DFT results

With r2SCAN, we obtain for LiMnSe₂ [P-6m2] a crystallographic density Dx of 4.20 g/cm³, a decomposition energy (negative if stable) of 131 meV/atom, a crystal binding energy relative to isolated atoms of 3.36 eV/atom and a N(EF) of 0.35 per eV per atom.
Calculations on LaPd₂Al₂ [P4/nmm] with r2SCAN yield a crystallographic density Dx of 6.83 g/cm³, a decomposition energy (negative if stable) of 0 meV/atom, a crystal binding energy relative to isolated atoms of 4.75 eV/atom and a N(EF) of 0.71 per eV per atom.